Na₂K₂Se₃S₃ [P1] was studied in r²SCAN+rVV10, where its theoretical density equals 3.04 g/cm³, its decomposition energy (negative if stable) equals 30 meV per atom and its cohesive energy equals 3.01 eV atom⁻¹.

Within r²SCAN, GaPtGe [F4̄3m] is found to have a total solar absorptance of a smooth, flat surface of 35 %, a Q_LSP (−ε′/ε″) at 800 nm of 0.49, a reflectance at 800 nm of 64 %, a visible light transmittance of a film 10 nm thick of 30 % and an absolute reflectance anisotropy between polarizations at 800 nm of 0 points.

AgBr5Cl4 [P-4] was studied in r²SCAN+rVV10, where its formation energy equals -0.17 eV atom⁻¹.

ICl₃ [P1̄] was studied in r²SCAN+rVV10, where its computed band gap equals 1.79 eV.